crystal	symmetry	case	functional	remark	result
wurtzite ZnTe	P6<sub>3</sub>mc	[11-20] axis strained uniaxially by -0.75%	DFT-LDA	-	energy relative to the unstrained cell 0.379 meV/atom; uniaxial stress, positive in tension -0.554 GPa
RbGeSbBr6	P312	-1% uniaxial strain along [0001]	SevenNet-l3i5 (machine-learned potential)	-	energy relative to the unstrained cell 0.096 meV/atom; uniaxial stress, positive in tension -0.077 GPa
LaNa<sub>2</sub>O<sub>6</sub>I	R-3	-2% (11-20) biaxial strain	DFT (PBEsol)	-	energy relative to the unstrained cell 6.232 meV/atom; mean in-plane stress, positive in tension -3.718 GPa
NaMg2AlS4	I-42m	+2.4% biaxial strain in the (100) plane, other dimensions held	DFT (r2SCAN)	-	energy relative to the unstrained cell 8.782 meV/atom; mean in-plane stress, positive in tension 2.465 GPa
InGaZnO<sub>4</sub> (indium gallium zinc oxide)	R3m	-3% biaxial (0001) strain at constant perpendicular cell length	SevenNet-0 (machine-learned potential)	-	energy relative to the unstrained cell 25.96 meV/atom; mean in-plane stress, positive in tension -12.27 GPa
B20 RuGe	-	[111] axis strained uniaxially by +2%	DFT (PBEsol)	-	energy relative to the unstrained cell 5.046 meV/atom; uniaxial stress, positive in tension 5.715 GPa
AlBNP	P3m1	uniaxial ε_[1-100] = -3%, ε<sub>⊥</sub> = 0	SCAN	-	energy relative to the unstrained cell 13.52 meV/atom; uniaxial stress, positive in tension -12.72 GPa
B19 IrW	-	-1.5% (100) biaxial strain	PET-OMat-S (machine-learned potential)	-	energy relative to the unstrained cell 13.24 meV/atom; mean in-plane stress, positive in tension -9.892 GPa
ordered Sr<sub>0.5</sub>Ca<sub>0.5</sub>O	I4<sub>1</sub>/amd	[110] axis strained uniaxially by +1.5%	MACE-MPA-0 (machine-learned potential)	-	energy relative to the unstrained cell 1.625 meV/atom; uniaxial stress, positive in tension 2.169 GPa
K<sub>2</sub>HOCl	P2<sub>1</sub>/m	uniaxial ε_[001] = +2%, ε<sub>⊥</sub> = 0	DFT (PBEsol)	-	energy relative to the unstrained cell 0.990 meV/atom; uniaxial stress, positive in tension 0.760 GPa
CaLaPd<sub>2</sub>As<sub>2</sub> (calcium lanthanum palladium arsenide)	P-3m1	[11-20] axis strained uniaxially by +2.4%	HSE12s+SOC	doubtful	energy relative to the unstrained cell 4.157 meV/atom
Ga<sub>3</sub>NAs<sub>2</sub>	I-4m2	+1.5% biaxial (001) strain at constant perpendicular cell length	PET-OMat-S (machine-learned potential)	-	energy relative to the unstrained cell 4.836 meV/atom; mean in-plane stress, positive in tension 2.622 GPa
ordered HgS<sub>0.25</sub>Se<sub>0.25</sub>Te<sub>0.5</sub>	I-42m	uniaxial ε_[110] = +2.4%, ε<sub>⊥</sub> = 0	Stillinger-Weber (force field)	-	energy relative to the unstrained cell 3.834 meV/atom; uniaxial stress, positive in tension 1.704 GPa
ordered Sc<sub>0.25</sub>Al<sub>0.75</sub>N	Amm2	+2% (010) biaxial strain	PET-MAD-S 1.6 (machine-learned potential)	-	energy relative to the unstrained cell 10.47 meV/atom; mean in-plane stress, positive in tension 7.253 GPa
LaCuSi (lanthanum copper silicide)	P6<sub>3</sub>/mmc	uniaxial ε_[11-20] = -4.5%, ε<sub>⊥</sub> = 0	PET-OMat-S (machine-learned potential)	-	energy relative to the unstrained cell 20.20 meV/atom; uniaxial stress, positive in tension -6.894 GPa
ordered Mg<sub>0.5</sub>Cd<sub>0.5</sub>SiP<sub>2</sub>	I-4	+2.4% (001) biaxial strain	PET-MAD-S 1.6 (machine-learned potential)	-	energy relative to the unstrained cell 6.768 meV/atom; mean in-plane stress, positive in tension 2.062 GPa
ordered Ge<sub>0.5</sub>Si<sub>0.5</sub>C	P-4m2	+2.4% (001) biaxial strain	r2SCAN+D3(BJ)	-	energy relative to the unstrained cell 15.94 meV/atom; mean in-plane stress, positive in tension 9.391 GPa
PdAu2Sn4	R-3m	+2% uniaxial strain along [0001]	PET-MAD-S 1.6 (machine-learned potential)	-	energy relative to the unstrained cell 2.528 meV/atom; uniaxial stress, positive in tension 1.675 GPa
Ba-Co-Ga compound Ba<sub>2</sub>CoGa	R3m	[11-20] axis strained uniaxially by +0.5%	PET-OMat-S (machine-learned potential)	-	energy relative to the unstrained cell 0.056 meV/atom; uniaxial stress, positive in tension 0.099 GPa
beta-Ga2O3	C2/m	+1.2% biaxial strain in the (100) plane	DFT (r2SCAN)	-	energy relative to the unstrained cell 2.356 meV/atom; mean in-plane stress, positive in tension 2.976 GPa
La<sub>2</sub>O<sub>2</sub>Se	I4/mmm	-0.5% (001) biaxial strain	DFT (PBEsol)	-	energy relative to the unstrained cell 0.642 meV/atom; mean in-plane stress, positive in tension -0.932 GPa
ordered BaTeSe<sub>0.5</sub>S<sub>0.5</sub>	P1	-1.2% (001) biaxial strain	DFT (PBEsol)	-	energy relative to the unstrained cell 1.745 meV/atom; mean in-plane stress, positive in tension -0.660 GPa
Nb-Ir-Sn compound NbIrSn	F-43m	-1.6% (001) biaxial strain	optB86b-vdW	-	energy relative to the unstrained cell 8.748 meV/atom; mean in-plane stress, positive in tension -4.381 GPa
Fe-Ni compound FeNi<sub>4</sub>	Immm	-1.5% (100) biaxial strain	PET-OMat-S (machine-learned potential)	-	energy relative to the unstrained cell 5.951 meV/atom; mean in-plane stress, positive in tension -5.830 GPa
wurtzite MgSe	-	-2.4% (10-10) biaxial strain	PET-MAD-S 1.6 (machine-learned potential)	-	energy relative to the unstrained cell 6.505 meV/atom; mean in-plane stress, positive in tension -1.629 GPa
hawleyite (CdS)	-	+1% (111) biaxial strain	DFT (r2SCAN)	-	energy relative to the unstrained cell 1.312 meV/atom; mean in-plane stress, positive in tension 0.985 GPa
SrMg<sub>3</sub>SnN<sub>4</sub> (strontium magnesium tin nitride)	Cm	+2.25% biaxial (001) strain at constant perpendicular cell length	DFT (PBEsol)	-	energy relative to the unstrained cell 9.555 meV/atom; mean in-plane stress, positive in tension 4.572 GPa
YRu2GeSi	I4mm	+2% biaxial strain in the (001) plane	rMS-RPBEl	-	energy relative to the unstrained cell 12.53 meV/atom; mean in-plane stress, positive in tension 5.795 GPa
zircon (ZrSiO<sub>4</sub>)	-	+1% (110) biaxial strain	r2SCAN-L	-	energy relative to the unstrained cell 1.995 meV/atom; mean in-plane stress, positive in tension 3.126 GPa
BeTe	F-43m	+1.12% shear strain between [110] and [001]	SCAN	-	energy relative to the unstrained cell 0.476 meV/atom; shear stress 0.591 GPa
SrSiO3	Pm-3m	-2.4% uniaxial strain along [110]	DFT (PBEsol)	-	energy relative to the unstrained cell 7.729 meV/atom; uniaxial stress, positive in tension -10.41 GPa
ordered Pb<sub>2</sub>CdSe<sub>2.5</sub>Te<sub>0.5</sub>	P-3m1	+1.5% (0001) biaxial strain	DFT (r2SCAN)	-	energy relative to the unstrained cell 3.148 meV/atom; mean in-plane stress, positive in tension 1.182 GPa